Calculated properties

Ga(CH3)I2 + HI → GaI3 + CH4 (gas-phase protonolysis) by PBE0-D3(BJ)//ωB97X-D3(BJ) (remark: the same calculation in ωB97M-V missed its lab check on activation energies) -> singlet TS enthalpy relative to isolated reactants (T = 298 K) 35.3 kJ mol⁻¹
Cu(Me-amd)(g) + H(g) → Cu(CH3NC(CH3)NCH2)(g) + H2(g), Me-amd: N,N'-dimethylacetamidinate by CCSD(T)//ωB97X-D3(BJ) (remark: the same calculation in ωB97M-V missed its lab check on activation energies; its basis overbinds saddles with such heavy atoms, so the barrier is probably too low) -> ΔH‡ (298 K, doublet path, vs. separated reactants) -86.1 kJ mol⁻¹
vapor-phase ligand metathesis of WCl6 with GeH4 giving WHCl5 and GeH3Cl by PBE0-D3(BJ)//ωB97X-D3(BJ) (remark: not checked against measurements; part of the path wasn't followed, so the barrier may be higher) -> singlet TS enthalpy relative to isolated reactants (T = 298 K) 96.7 kJ mol⁻¹
SiHCl3 + CH3C(O)OH → SiCl3OC(CH3)(O) + H2 (gas-phase protonolysis) by ωB97M-V//ωB97X-D3(BJ) (remark: this method missed its lab check on activation energies) -> singlet TS enthalpy relative to isolated reactants (T = 298 K) 80.0 kJ mol⁻¹
gas-phase Cp protonolysis CpTa(CO)4 + N2H4 → Ta(NH2NH)(CO)4 + CpH by r2SCAN-D4//ωB97X-D3(BJ) (remark: the same calculation in ωB97M-V missed its lab check on activation energies; the saddle lies below the separated products) -> singlet TS enthalpy relative to isolated reactants (T = 298 K) 92.3 kJ mol⁻¹
the gas-phase silylation Mo(N(CH3)2)4 + Si2H6 → Mo(N(CH3)2)3(SiH3) + SiH3N(CH3)2 by PBE0-D3(BJ)//ωB97X-D3(BJ) (ωB97X-V for some structures) (remark: not checked against measurements) -> Δ‡H at 298 K (triplet PES, referenced to separated reactants) 93.9 kJ mol⁻¹
homogeneous gas reaction of RuCl2(CO)2 with N2O yielding RuOCl2(CO)2 and N2 by transfer of an oxygen atom by ωB97M-V//ωB97X-D3(BJ) (remark: this method missed its lab check on activation energies; a far lower saddle may exist) -> singlet TS enthalpy relative to isolated reactants (T = 298 K) 90.9 kJ mol⁻¹
MoOCl4 + CH3CH2OH → MoO(CH3CH2O)Cl3 + HCl (gas-phase protonolysis) by CCSD(T)//ωB97X-D3(BJ) (remark: the same calculation in ωB97M-V missed its lab check on activation energies; its basis overbinds saddles with such heavy atoms, so the barrier is probably too low) -> singlet TS enthalpy relative to isolated reactants (T = 298 K) -4.0 kJ mol⁻¹
the gas-phase insertion RhH(CO)4 + GeH2 → Rh(GeH3)(CO)4 by PW6B95-D3(BJ)//ωB97X-D3(BJ) (remark: the same calculation in ωB97M-V missed its lab check on activation energies; a lower saddle may exist) -> singlet TS enthalpy relative to isolated reactants (T = 298 K) -48.6 kJ mol⁻¹
SiCl2F2 + HF → SiClF3 + HCl (gas-phase protonolysis) by PW6B95-D3(BJ)//ωB97X-D3(BJ) (remark: the same calculation in ωB97M-V missed its lab check on activation energies) -> singlet TS enthalpy relative to isolated reactants (T = 298 K) 100.9 kJ mol⁻¹
vapor-phase ligand metathesis of RhHCl2 with SiH4 giving RhH2Cl and SiH3Cl by r2SCAN-D4//ωB97X-D3(BJ) (remark: not checked against measurements) -> Δ‡H at 298 K (triplet PES, referenced to separated reactants) 47.8 kJ mol⁻¹
SiCl(CH2)(CH3)2 + CH4 abstraction channel of the gas-phase SiCl(CH3)3 + CH3 reaction by ωB97M-V//ωB97X-D3(BJ) (remark: this method missed its lab check on activation energies) -> ΔH‡ (298 K, doublet path, vs. separated reactants) 50.9 kJ mol⁻¹
Pt(NH2)3F3 + NH3 → Pt(NH2)4F2 + HF (gas-phase protonolysis) by r2SCAN-D4//ωB97X-D3(BJ) (remark: the same calculation in ωB97M-V missed its lab check on activation energies; spin-contaminated; part of the path wasn't followed, so the barrier may be higher) -> singlet TS enthalpy relative to isolated reactants (T = 298 K) 48.0 kJ mol⁻¹
vapor-phase ligand metathesis of SnH(CH3)3 with SiH4 giving SnH2(CH3)2 and SiH3CH3 by CCSD(T)//ωB97X-D3(BJ) (remark: not checked against measurements; its basis overbinds saddles with such heavy atoms, so the barrier is probably too low) -> singlet TS enthalpy relative to isolated reactants (T = 298 K) 259.5 kJ mol⁻¹
Nb(CH3O)4(HCHO) + NH3 abstraction channel of the gas-phase Nb(CH3O)5 + NH2 reaction by PW6B95-D3(BJ)//ωB97X-D3(BJ) (remark: the same calculation in ωB97M-V missed its lab check on activation energies) -> ΔH‡ (298 K, doublet path, vs. separated reactants) -27.7 kJ mol⁻¹
the gas-phase protolysis In(CH3)F2 + HF → InF3 + CH4 by PBE0-D3(BJ)//ωB97X-D3(BJ) (remark: the same calculation in ωB97M-V missed its lab check on activation energies) -> singlet TS enthalpy relative to isolated reactants (T = 298 K) 52.7 kJ mol⁻¹